First-principles data

Calculations on Ga-N bond breaking by HF2⁻(aq) in GaN modeled as a Ga(NH2)2(NH3)-NHGa(NH2)2(NH3) cluster (3 extra explicit H2O, [etchant] = 1 M, incoming ligand coordinates to the metal first) with ωB97M-V/C-PCM//B3LYP-D4 (remark: this method missed its lab check; the change with temperature is unreliable; the metal has fewer neighbors than in many solids, so may react far more easily than its film; the metal may hold too few waters; ωB97M-V's barriers on metals are below measured ones; forms with a further bridge, which can be much lower, were left out) yield a log10 of the reaction rate per bond in 1/s from the Eyring equation at 80 °C with 1 M etchant of 5.2.